r2SCAN with HSE06 band edges predicts that a cadmium antisite on the sulfur site (CdS) in Cd₄OS₃ (space group Pmn2₁) (Wyckoff position 2a at (0, 0.15, 0.61), chemical potentials most favourable to the defect) (remark: further charges may be stable) has a formation energy with Fermi level in mid gap of 0.28 eV.